DFT results

[RPBE] diffusion of Pt through the fcc Rh lattice (remark: the same calculation in r2SCAN missed its lab check): E_m of the Pt–vacancy complex on Rh sites = 1.77 eV